Calculated properties

| formula | space group | method | remark | result |
|---|---|---|---|---|
| Cu₃Se₂O₆Cl₂ | C2/m | HSE06 | - | sizes of the largest moments within atomic spheres (Cu) 0.74 μB |
| V₄LiOF₁₁ | P1 | HSE06 | - | sizes of the largest moments within atomic spheres (V) 1.54 μB |
| cesium strontium vanadium iodide Cs₂SrVI₆ | Fm3̄m | HSE06 | - | sizes of the largest moments within atomic spheres (V) 2.69 μB |
| potassium beryllium molybdenum fluoride KBe₂MoF₈ | R3̄ | HSE06 | - | sizes of the largest moments within atomic spheres (Mo) 1.78 μB |
| VMgAs₂O₇ | P2₁/c | HSE06 | - | sizes of the largest moments within atomic spheres (V) 0.71 μB |
| TiMn₃Ca₂Sr₂O₁₂ | Pm | HSE06 | - | sizes of the largest moments within atomic spheres (Mn) 2.56 μB |
| C₁₂H₁₈CuN₄O₄ | P2₁ | HSE06 | - | sizes of the largest moments within atomic spheres (Cu) 0.69 μB |
| thallium vanadium bromide Tl₆VBr₈ | Fm3̄m | HSE06 | - | sizes of the largest moments within atomic spheres (V) 2.63 μB |
| lanthanum cobalt manganese oxide La₂CoMnO₆ | C2/m | HSE06 | - | sizes of the largest moments within atomic spheres (Mn) 2.75 μB; sizes of the largest moments within atomic spheres (Co) 2.55 μB |
| samarium molybdenum oxide Sm₂Mo₂O₇ | I4₁/a | HSE06 | 4f moments left out | sizes of the largest moments within atomic spheres (Mo) 1.14 μB |
| MnMg₂TeO₆ | R3 | HSE06 | - | sizes of the largest moments within atomic spheres (Mn) 4.17 μB |
| calcium copper fluoride CaCu₂F₆ | I4/mmm | HSE06 | - | sizes of the largest moments within atomic spheres (Cu) 0.79 μB |
| rubidium potassium copper fluoride RbK₂Cu₂F₇ | I4/mmm | HSE06 | - | sizes of the largest moments within atomic spheres (Cu) 0.84 μB |
| yttrium chromium uranium oxide YCrUO₆ | P3̄1c | HSE06 | - | sizes of the largest moments within atomic spheres (Cr) 2.43 μB |
| calcium hafnium tungsten oxide Ca₂HfWO₆ | P2₁/c | HSE06 | - | sizes of the largest moments within atomic spheres (W) 0.89 μB |
| Zr₆Ba₂PCl₁₇ | I4/m | HSE06 | - | sizes of the largest moments within atomic spheres (Zr) 0.32 μB |